Simulation summary

The reaction O-SiH(NMe2)2* + H2O + H2O → O-SiH(NMe2)(OH)* + HNMe2 + H2O (co-reactant's ligand exchange; following O-H* + SiH(NMe2)3 → O-SiH(NMe2)2* + HNMe2; the grafted Si is bonded to one O of the surface) on α-cristobalite SiO2(101) with 4.9 single silanols per nm² (1.63 nm² cell) was studied in rev-vdW-DF2//r2SCAN+rVV10 (remark: r2SCAN+rVV10 missed its lab check on barriers), where its activation energy from the adsorbed state equals 0.96 eV, its TS energy vs. separated reactants equals -0.31 eV, its reverse activation energy from the adsorbed products equals 0.70 eV and its overall energy barrier including desorption (largest rise from any state to a later one) equals 1.20 eV.

The reaction BH3(g) → BH2* + H* (dissociative adsorption) at two neighbouring atoms of a step's edge (bare Si and bare Si) on otherwise H-covered Si(001)-2×1 with unrebonded SB steps (4.73 nm² cell) was studied in RPBE//r2SCAN+rVV10 (remark: r2SCAN+rVV10 missed its lab check on barriers; a barrierless path may exist; a spin crossing wasn't calculated; the saddle may be that of another motion), where its activation energy from the adsorbed state equals 0.00 eV, its TS energy vs. separated reactants equals -0.71 eV and its reverse reaction barrier equals 0.81 eV.